* NbAu2 [P6/mmm], Zn substituting for Nb, 1 in 9: PBEsol+D3(BJ)+SOC density of states within about 0.4 eV of the Fermi level 0.383 states/eV per atom
* Zn<sub>4</sub>AuRh<sub>3</sub> [Pmmm, no. 47], Cd dopant on an Au site, 1 out of 4: AM05 density of states within about 0.4 eV of the Fermi level 0.341 states/eV per atom
* BiAg<sub>6</sub>Mg [P-6m2, no. 187], Au dopant on an Ag site (site 2 of 2), 1 out of 18: DFT (PBEsol) density of states within about 0.4 eV of the Fermi level 0.328 states/eV per atom
* AlScYMg [F-43m, no. 216], neutral antisite Y on the Al sublattice, 32-atom supercell: r2SCAN-L density of states within about 0.4 eV of the Fermi level 0.807 states/eV per atom
* Ta<sub>2</sub>Hf<sub>3</sub>Ge<sub>3</sub> [P6<sub>3</sub>/mcm, no. 193], neutral vacant Hf site, 32-atom supercell: DFT (PBEsol) density of states within about 0.4 eV of the Fermi level 0.460 states/eV per atom
* Sn<sub>4</sub>GaMg<sub>3</sub>Sr<sub>2</sub> [P-4m2, no. 115], neutral vacant Sn site (site 3 of 3), 30-atom supercell: DFT (PBEsol) density of states within about 0.4 eV of the Fermi level 0.382 states/eV per atom
* AuPd [C2/m, no. 12], neutral O in an interstitial position, 36-atom supercell: HSEsol density of states within about 0.4 eV of the Fermi level 0.408 states/eV per atom
* Ga<sub>2</sub>CuZr<sub>6</sub> [P31m, no. 157], Sn dopant on a Ga site, 1 out of 12: HSE06 hybrid DFT (remark: doubtful: the cells may differ in a second way, such as a distortion that only some of them made, so their differences needn't come from the stated change) density of states within about 0.4 eV of the Fermi level 0.751 states/eV per atom
* NbPd12Sn3 [P4/mmm]: optB86b-vdW density of states within about 0.4 eV of the Fermi level 0.393 states/eV per atom
* γ-titanium aluminide: rev-vdW-DF2 density of states within about 0.4 eV of the Fermi level 0.882 states/eV per atom
* Ti5Cr2C2N5 [R3m]: MS-PBEl density of states within about 0.4 eV of the Fermi level 0.320 states/eV per atom, spin polarisation near the Fermi level 3.24 %, largest spin moment on one atom 2.435 μB
* Mo<sub>3</sub>TaSe<sub>6</sub>Te<sub>2</sub> [Cm, no. 8]: rev-vdW-DF2 density of states within about 0.4 eV of the Fermi level 0.384 states/eV per atom
* MoSi2-type Au2Al [I4/mmm], Pd substituting for Al, 1 in 9: MGGAC density of states within about 0.4 eV of the Fermi level 0.256 states/eV per atom
* Ni<sub>4</sub>PdW [F-43m, no. 216]: r2SCAN meta-GGA density of states within about 0.4 eV of the Fermi level 0.798 states/eV per atom
* Rh<sub>3</sub>Ir [I4/mmm, no. 139], Au dopant on a Rh site (site 1 of 2), 1 out of 24: vdW-DF-cx density of states within about 0.4 eV of the Fermi level 1.220 states/eV per atom
* Ni<sub>2</sub>PtFe<sub>9</sub> [P4/mmm, no. 123], neutral vacant Fe site (next to 9 Fe, 2 Ni and 2 Pt), 24-atom supercell: DFT (PBEsol) density of states within about 0.4 eV of the Fermi level 1.015 states/eV per atom, spin polarisation near the Fermi level -41.62 %, net spin moment of the cell 48.03 μB, largest spin moment on one atom 2.734 μB
* Y<sub>3</sub>LaTe<sub>4</sub> [Cmmm, no. 65], neutral N in an interstitial position, 48-atom supercell: rev-vdW-DF2 density of states within about 0.4 eV of the Fermi level 0.568 states/eV per atom
* BiAlLa<sub>6</sub> [P4/mmm, no. 123]: DFT (PBEsol) density of states within about 0.4 eV of the Fermi level 1.195 states/eV per atom
* Cr<sub>3</sub>N [P312, no. 149], neutral antisite Cr on the N sublattice, 24-atom supercell: HSE03 density of states within about 0.4 eV of the Fermi level 0.668 states/eV per atom
* VTiGe [I4/mmm, no. 139]: AM05 density of states within about 0.4 eV of the Fermi level 0.652 states/eV per atom
* Pd4NiCuSn2 [Pmmm], neutral Pd-on-Sn antisite, 32-atom cell: DFT (PBEsol) (remark: doubtful: the average over energy may be far from the value at the Fermi level itself, and can even change the other way) density of states within about 0.4 eV of the Fermi level 0.499 states/eV per atom
* PtAg3 [Pm-3m], Cd substituting for Ag, 1 in 24: HSE06 hybrid DFT (remark: doubtful: the k-mesh, or the interpolation on it, may be too coarse) density of states within about 0.4 eV of the Fermi level 0.207 states/eV per atom
* Ti4NbCN4 [R-3m]: optB88-vdW density of states within about 0.4 eV of the Fermi level 0.406 states/eV per atom
* ordered Hf<sub>0.25</sub>Zr<sub>0.75</sub>TiN [Pm, no. 6], neutral vacant N site (next to 4 Ti and 2 Zr), 24-atom supercell: HSE06 hybrid DFT density of states within about 0.4 eV of the Fermi level 0.419 states/eV per atom
* Hf5Se7Te3 [P3m1], neutral Te vacancy (site 1 of 3), 45-atom cell: HISS density of states within about 0.4 eV of the Fermi level 0.236 states/eV per atom
* Zn<sub>2</sub>Pt<sub>2</sub>Ba [I4/mmm, no. 139], Sr dopant on a Ba site, 1 out of 5: r2SCAN+SOC density of states within about 0.4 eV of the Fermi level 0.367 states/eV per atom
* Zn<sub>4</sub>Pt<sub>2</sub>Sr [P4<sub>2</sub>/mnm, no. 136]: r2SCAN meta-GGA density of states within about 0.4 eV of the Fermi level 0.271 states/eV per atom
* Cu<sub>4</sub>NiZr [F-43m, no. 216], vanadium dopant on a Zr site, x_V = 12.5%: HSE06 hybrid DFT density of states within about 0.4 eV of the Fermi level 0.339 states/eV per atom
* Sn<sub>3</sub>In<sub>3</sub>Y<sub>10</sub> [P-62m, no. 189], Zn dopant on a Sn site, 1 out of 6: HSE06 hybrid DFT density of states within about 0.4 eV of the Fermi level 0.570 states/eV per atom
* CoCr<sub>8</sub> [I4/mmm, no. 139]: MVS (remark: doubtful) density of states within about 0.4 eV of the Fermi level 0.772 states/eV per atom, spin polarisation near the Fermi level 14.79 %, largest spin moment on one atom 1.825 μB
* AlCu<sub>2</sub>Hf [P6<sub>3</sub>/mmc, no. 194], Sn dopant on an Al site, 1 out of 8: r2SCAN meta-GGA density of states within about 0.4 eV of the Fermi level 0.322 states/eV per atom
* GaCaSrSi [Amm2, no. 38], Sc dopant on a Ca site, 1 out of 7: DFT-LDA density of states within about 0.4 eV of the Fermi level 0.453 states/eV per atom